the aqueous cleavage of the Sn-O bond of Sn(OH)3-OSn(OH)3 (a cluster model of SnO2) by acid hydrolysis with H3O⁺, 1 further explicit water, etchant at 1 mol/L, hydrolysis by ωB97M-V/C-PCM//B3LYP-D4 (remark: this method missed its lab check; the metal has fewer neighbors than in many solids, so may react far more easily than its film; the metal may hold too few waters; with so few waters the separated reactants lie too high, so the etchant seems too reactive; ωB97M-V's barriers on metals are below measured ones; forms with a further bridge, which can be much lower, were left out) → effective activation Gibbs energy at 25 °C (maximum rise above the lowest preceding minimum, reactants included) 53.8 kJ/mol, common logarithm of the transition-state theory (TST) rate per bond per second in 1 molar etchant at 25 °C 3.4
aqueous-phase oxidation of InCl2(H2O)-PH2 (a model cluster for InP) with Br2 at the In-P bond, explicit solvation by 3 extra waters, 1 molar etchant, oxidation in more than one elementary step by ωB97M-V/SMD//B3LYP-D4 (remark: this method missed its lab check; no saddle was found, so a constrained structure stands in for it; includes the metal's uptake of water; the metal may hold too few waters) → electronic energy of the first transition state relative to the separated reactants (P-Br forms and Br-Br breaks) -43.8 kJ/mol
SnO2 (tetragonal, P42/mnm) with 2.08% W occupancy of the Sn site (5.7×10²⁰ cm⁻³), neutral dopants arranged periodically, fixed undoped r2SCAN cell, without spin-orbit interaction by TASK on r²SCAN geometries (remark: the same calculation in HSE06 missed its lab check; dopant states pin the Fermi level, so the carrier count is an estimate) → εF − εv 3.406 eV, energy upshift ΔE of the fundamental absorption edge 0.863 eV, optical effective mass of electrons m*_opt 0.353 m0, ħω_p 1.33 eV
fluorinated monoclinic ZrO2(001), with 7.5 bridging F per nm², etch step *ZrF2 + HF(g) → *ZrF2-F + H (on 1 O) (HF splitting its H-F bond), in-plane supercell area: 1.07 nm2 by HSE06-D3(BJ)//r²SCAN+rVV10 (remark: not checked against measurements) → reaction energy with the separated reactants as the zero of energy -1.41 eV